Ti4Co7Si6 (#229) by DFT-r2SCAN => ρ_calc 6.25 g cm⁻³, E_compound − E_competing phases 20 meV/atom, crystal binding energy relative to isolated atoms 5.35 eV/atom, D(EF) 0.59 per eV per atom